First-principles data

monoclinic HfO2 [P21/c], Sn on Hf's site next to interstitial N, charge 0, spin 1/2, about C1 symmetry, nucleus: Hf with 7 O at 2.10 to 2.26 Å and 1 N at 2.25 Å, 2.25 Å from the atom with the most spin by HSE06 hybrid DFT (remark: the isotropic part lacks core polarization) → ¹⁷⁷Hf A-tensor eigenvalue of smallest magnitude -8.20 MHz, intermediate-magnitude principal value of the ¹⁷⁷Hf hyperfine tensor -13.2 MHz, principal component of A(¹⁷⁷Hf) with the largest absolute value -14.1 MHz